hybrid DFT (HSE06) gives Na2MgHgF6 [R3] (remark: doubtful: it includes the strain energy of another functional's geometry) a formation energy of -2.68 eV per atom.